With rSCAN, we obtain for YVCoAu in Amm2 (at 10 GPa) a density of electronic states g(E) within roughly 0.2 eV on either side of the Fermi level of 0.613 states/eV per atom and an average Fermi velocity of 2.460 10⁵ m/s. With PBE, we obtain for VRuSi in P-62m a formation energy of -0.48 eV atom⁻¹.